Computed values

compound & system & theory & remark & result \\
\hline
W(110) with adsorbed N$_{2}$H$_{4}$ and no other surface species or termination layer & undissociated, 0.88 molecules/nm² & vdW-DF2 & the same calculation in r2SCAN+rVV10 missed its lab check & binding energy to the surface (negative if bound) -1.29 eV \\
EtNH2 adsorbed on Ru(0001), with a full layer of H in fcc hollows & undissociated, 0.99 molecules/nm² & r2SCAN+rVV10 & not checked against measurements & binding energy to the surface (negative if bound) -0.65 eV \\
SiH$_{4}$ adsorption on clean P4_2/mnm TiO$_{2}$(110) & undissociated, 0.87 molecules/nm² & RPA+rSE@PBEsol//r2SCAN+rVV10 & not checked against measurements; depends on the slab's thickness; at best metastable, as a reacted form is lower in r2SCAN+rVV10 & binding energy to the surface (negative if bound) -0.55 eV \\
I* on Ni(111) & - & optB88-vdW//rev-vdW-DF2 & the same calculation in rev-vdW-DF2 missed its lab check & ΔE$_{ads}$ (negative for stable adsorption) -3.14 eV; E$_{f}$ (vs. HI(g), H$_{2}$(g)) -2.06 eV \\
C5Me5H adsorbed on hydroxylated α-Al2O3(0001), with 15.3 bridging OH per nm² & undissociated, 0.73 molecules/nm² & HSE06-D3//r2SCAN+rVV10 & not checked against measurements & binding energy to the surface (negative if bound) -1.09 eV \\
MoCl$_{5}$ adsorbed on a bare InP(110) slab & undissociated, 0.68 molecules/nm² & RPBE-D3//r2SCAN+rVV10 & the same calculation in r2SCAN+rVV10 missed its lab check; partly dissociated, with a bond stretched by over 18% & binding energy to the surface (negative if bound) -1.87 eV \\
MoO$_{2}$Cl$_{2}$/Mo(111) & - & optB88-vdW//rev-vdW-DF2 & the same calculation in rev-vdW-DF2 missed its lab check; some starts fell apart, so it may be short-lived & ΔE$_{ads}$ (negative for stable adsorption) -6.05 eV; formation energy taking Mo(s), HCl(g), H$_{2}$O(g) and H$_{2}$(g) as the reference states -6.89 eV \\
thiophene adsorbed on bare Ge(100), with buckled dimers (p(2×2)) & undissociated, 0.78 molecules/nm² & r2SCAN+rVV10 & this method missed its lab check & binding energy to the surface (negative if bound) -1.14 eV \\